DFT results

Formula; Space group; System; Theory; Remark; Result
Mo((CH3)3CNH2)N adsorbed on Mo/N-terminated β-Mo2N(001); -; -; rev-vdW-DF2; -; "sum of net atomic Bader charges over the adsorbate -0.27 e; work-function difference between the surface with and without the adsorbate, one adsorbate per 1.08 nm² -1.16 eV; highest harmonic wavenumber of the adsorbate 3350 cm-1"
NH3 adsorbed on the Ir (211) facet; -; -; r²SCAN+rVV10//rev-vdW-DF2; the same calculation in rev-vdW-DF2 missed its lab check; E_ads (negative if bound) -1.63 eV
the reaction Ru(EtCp)* + O* → Ru(cyclo[C(CHCH3)CHCHCHCH])* + OH* on Ru(10-11); -; -; harmonic transition-state theory on optB88-vdW//rev-vdW-DF2; "the same calculation in rev-vdW-DF2 missed its lab check on barriers; the barrier may be too low, as DFT didn't follow the whole path"; "log10 of the forward rate coefficient in s⁻¹ per surface site at 200 °C, for unit coverages of the reactants -1.3; log10 of the forward rate coefficient in s⁻¹ per surface site at 300 °C, for unit coverages of the reactants 1.3; log10 of the forward rate coefficient in s⁻¹ per surface site at 400 °C, for unit coverages of the reactants 3.0; log10 of the backward rate constant in site⁻¹ s⁻¹ at 300 °C and unit coverages 3.4"
amorphous InGaZnO4 of low density (5.24 g/cm³); -; O atom (neighbours Ga at 1.86 Å (which has 4 O), Zn at 1.95 Å (4 O), In at 2.11 Å (5 O)), defect-free, quenched sample 1, 1 eV broadening, energy scale calibrated to ZnO's measured peak; LAK with a full core hole on r²SCAN geometries; "such values missed their lab check; a learned potential made the glass"; "oxygen K-edge photoabsorption onset (defined by σ reaching 0.25 Mb) 531.65 eV; spectral centroid Ec of the oxygen K-edge absorption in the range 528 to 548 eV 538.41 eV; photon energy of the 1st of 3 absorption maxima at the oxygen K edge 533.9 eV; O K-edge absorption peak energy (2nd of 3 peaks) 535.8 eV; photon energy at the 3rd of 3 O K-edge absorption maxima 544.9 eV"
4H-silicon carbide; P6_3mc, hexagonal; Cl–vacancy complex (Cl_C–Va_C), 4H polytype, charge +2, spin 1/2, on the quasi-cubic site of C and the quasi-cubic site of C, about C1 symmetry, nucleus: C with 4 Si at 1.88 to 2.01 Å, 4.62 Å from the atom with the most spin; HSE; -; "smallest-magnitude principal component of the carbon-13 HFC tensor 37.3 MHz; A(¹³C) principal value (second largest in magnitude) 37.5 MHz; largest-magnitude principal component of the carbon-13 HFC tensor 53.2 MHz; core-polarization contribution to the ¹³C isotropic hyperfine coupling constant -5.19 MHz"
reaction of adsorbed Si3H8 with adsorbed Cl to form adsorbed SiH3SiH2SiH2 and adsorbed HCl on the (110) surface of CsCl-structured RuSi terminated by both Ru and Si; -; -; harmonic transition-state theory on RPBE//rev-vdW-DF2; an adsorbate has partly split; "log10 of the forward rate coefficient in s⁻¹ per surface site at 200 °C, for unit coverages of the reactants 0.6; log10 of the forward rate coefficient in s⁻¹ per surface site at 300 °C, for unit coverages of the reactants 2.6; log10 of the forward rate coefficient in s⁻¹ per surface site at 400 °C, for unit coverages of the reactants 4.1; log10 of the backward rate constant in site⁻¹ s⁻¹ at 300 °C and unit coverages 8.0"
H-free a-SiO_xC_y with 9 at.% C (cell composition Si42C10O64); -; one He atom, saddle point at a single cell's diffusion bottleneck, in an Si7O7 ring, centered 2.3 Å from the closest atom of the guest-free glass, closest contact d(He–O) = 2.38 Å; r²SCAN+rVV10; the glass is a bond-switching model; "atoms-in-molecules (AIM) charge on helium -0.02 e; largest single-atom displacement of the glass network 0.08 Å; glass strain energy 0.02 eV"
migration of N along a Σ3 [1-10](111) symmetric tilt grain boundary in fcc-Rh; -; -; r²SCAN; this method missed its lab check; "energy of substitutional N above the most favourable N configuration there 0.80 eV; energy of N in the interstitial position above its ground-state configuration there 0.00 eV"
O vacancy with added F near the interface of orthorhombic Hf0.5Zr0.5O2(100) on amorphous SiO2; -; in o-Hf0.5Zr0.5O2, 0.7 Å away from interface 1; HISS; "one site in one model; one charge is only metastable; the same calculation in HSE06 missed its lab check"; position of the 0/-1 level above the valence-band top of orthorhombic Hf0.5Zr0.5O2 6.46 eV
gaseous Hf(NMe2)3; -; name: tris(dimethylamido)hafnium; B2GP-PLYP-D3(BJ)//ωB97X-D3(BJ); not checked against measurements; "ionisation energy (vertical) 5.33 eV; adiabatic IE 5.17 eV"
antipolar orthorhombic (Pbca) Hf0.5Zr0.5O2 with Ge on 3.12% of the cation sites; -; stress-free, one quasi-random Zr16Hf15GeO64 cell; r²SCAN+rVV10; -; V per cation 33.09 Å^3
amorphous MoO3 with 4.1 OH per nm² (a model of molybdenum's native oxide); -; "reaction O-H* + MoO2Cl2 → O-MoO2Cl* + HCl at a full inhibitor layer of (dimethylamino)trimethylsilane (bound by SiMe3(NMe2) + H* → SiC3H9* + C2H7N; 2.7 per nm²), 1.46 nm² cell"; ωB97M-V//r²SCAN+rVV10; "not checked against measurements; a surface atom is drawn up, over an unknown barrier; from a constrained structure, not a true saddle; one patch of a glass that a learned potential made; the products lie above the transition state"; "transition-state energy referenced to the reactants at infinite separation -0.07 eV; transition-state destabilization by the inhibitor (positive if raised), inhibited minus uninhibited surface at their respective best sites -0.39 eV"